Computed values

| Crystal | System | Theory | Remark | Core-level Zn 2p3/2 binding energy (from the vacuum level of the adsorbate-free surface, calibrated to one measured line) [eV] |
|---|---|---|---|---|
| bare wurtzite ZnO(10-10) | surface Zn atom (bonded to 3 O, and to Cl of the adsorbate; level with the adsorbate-free surface's top heavy atom; one of 2 alike) beside the adsorbed product of the step MoO2Cl2 → MoO2Cl* + Cl*, coverage 0.75 per nm² | r2SCAN ΔSCF on r2SCAN+rVV10 geometries | its lab check passed, but had no case like this; its calibration, in a metal, may not carry over; the product may have lower forms | 1026.97 |